First-principles data

## Nb2Ti2C3 [P-1], neutral antisite titanium on the niobium sublattice, 28-atom supercell, referenced to the pure elements
SOGGA11 results
remark: doubtful: it includes the strain energy of another functional's geometry
formation energy: -0.28 eV

## Ir6MoTa5 [Cm], intermediate pair
SCAN+rVV10 results
density of electronic states g(E) within roughly 0.4 eV on either side of the Fermi level: 0.657 states/eV per atom

## Ag5Pb2O6 [P-31m]
BEEF-vdW results
density of electronic states g(E) within roughly 0.4 eV on either side of the Fermi level: 0.108 states/eV per atom

## TaZr2HfSe8 [P2/m]
r2SCAN+D3(BJ) results
cell parameter a: 6.406 angstrom
lattice constant b: 3.690 angstrom
unit-cell edge length c: 12.39 angstrom

## Co8Rh5Ir3 [P3m1], substitutional iron impurity at the cobalt site (site 8 of 8), x_Fe = 4.17%
PBEsol results
density of electronic states g(E) within roughly 0.4 eV on either side of the Fermi level: 1.183 states/eV per atom
spin polarization near EF: -19.88 %
net μ_spin per cell: 45.22 μ_B
largest single-site spin moment (m_max): 2.772 μ_B

## SnTiZrS6, neutral antisite tin on the titanium sublattice in a sheet, supercell size: 36 atoms
HISS results
electron affinity χ: 5.59 eV

## Fe2MnSi [Fm-3m]
TM results
density of electronic states g(E) within roughly 0.4 eV on either side of the Fermi level: 0.749 states/eV per atom
spin polarization near EF: 90.68 %
largest single-site spin moment (m_max): 2.412 μ_B

## Zr2Sn3S5Se5 [P3m1], neutral Zr vacancy (next to 6 S), 45-atom cell, from the pure elements
LDA results
remark: doubtful: it includes the strain energy of another functional's geometry
formation energy: 8.12 eV

## SrLiAs [Pnma], (010) face, 9.0 Å thick
PBEsol+D3 results
remark: doubtful: it includes the strain energy of another functional's geometry
surface energy: 1.04 J m⁻²

## IrPTe, slab cut parallel to the (100) plane, thickness t ≈ 10 Å (ordered-cell indices)
LDA results
computed band gap Eg: 0.00 eV

## YBaAs [I4/mmm]
MACE-MPA-0 (machine-learned potential) results
average volume per atom: 32.2 Å^3/atom

## Ca3AgIn2 [P4/mmm], (110) surface, 7.8 Å film
vdW-DF3-opt2 results
remark: doubtful: it includes the strain energy of another functional's geometry
surface energy: 0.76 J m⁻²

## Ni6Pd3FeMn2 [Amm2], neutral nickel vacancy (next to 2 Fe, 2 Mn, 4 Ni and 4 Pd), 24-atom supercell, referenced to the pure elements
r2SCAN+rVV10 results
remark: doubtful: it includes the strain energy of another functional's geometry
formation energy: 1.86 eV

## V3CoNi2 [P4/mmm], (110) surface, 8.9 Å film
HSE06 results
electron work function: 4.31 eV

## Al5As3Sb2 [R3m], neutral antisite aluminum on the antimony sublattice (site 2 of 2), supercell size: 40 atoms
HSE06 results
remark: doubtful
computed largest eigenvalue gap in the neighborhood of the Fermi level: 0.375 eV

## Sc2TeSe [P-6m2], (11-20) face, 9.7 Å thick
PBEsol results
surface energy: 0.89 J m⁻²

## LaAuAgGe2 [I-4m2], (100) surface, 8.7 Å film
PBEsol+D3(BJ) results
remark: doubtful: it includes the strain energy of another functional's geometry
surface energy: 1.72 J m⁻²

## HgCuAgSiSe4 [I-4], substitutional gallium impurity at the mercury site, 1 out of 4
HSE06 results
remark: doubtful: it includes the strain energy of another functional's geometry
substitution energy: 0.25 eV

## Ni3La2MgSb4 [P-4m2], neutral antimony vacancy (site 1 of 3), supercell size: 30 atoms
r2SCAN results
density of electronic states g(E) within roughly 0.4 eV on either side of the Fermi level: 0.395 states/eV per atom

## CuAu2Sr [R-3m], (10-10) face, 10.2 Å thick
r2SCAN results
density of electronic states g(E) within roughly 0.2 eV on either side of the Fermi level: 0.307 states/eV per atom

## Y3Ca5S8 [R-3m], neutral yttrium vacancy, 32-atom supercell, referenced to the pure elements
HSE06 results
remark: doubtful: it includes the strain energy of another functional's geometry
formation energy: 1.57 eV

## ZnMgO2 [P4/nmm], (100) face, 9.0 Å thick
mBEEF results
remark: doubtful: it includes the strain energy of another functional's geometry
surface energy: 1.88 J m⁻²

## Pb5Se2Te3 [R-3m], (11-20) face, 8.9 Å thick
HSE06 results
electron affinity χ: 3.56 eV

## Hg7Se2Te5 [Cm], neutral antisite mercury on the tellurium sublattice (site 4 of 5), supercell size: 42 atoms
rMS-RPBEl results
computed gap between the highest occupied and lowest unoccupied levels: 0.000 eV